Crystal & Symmetry & Theory & Absorptive part of the interband relative permittivity at 3 eV & Absorptive part of the interband relative permittivity at 5 eV \\
\hline
TaNbSi2Sb2 & P4mm & DFT-r2SCAN & 25 & 22 \\
Ta3Ge2 & P4/mbm & DFT-r2SCAN & 13 & 12 \\